r2SCAN+D3(BJ) gives neutral V_Pt (site 4 of 5) in Pt₅S₄Se₅Te (P3m1) (45-atom cell) a density of states within about 0.4 eV of the Fermi level of 0.293 states/eV per atom.
vdW-DF3-opt2 predicts that Pt₅Au₄ (I4/mmm) has a calculated band gap of 0.0 eV.
r2SCAN+D3(BJ) predicts that Sn2GeS3Se3 (P3m1) has a lattice constant a of 3.665 Å and a lattice constant c of 18.26 Å.
HSE06 hybrid DFT predicts that RuIrCu(001) (P4/nmm) (10.8 Å film) has a calculated band gap of 0.0 eV.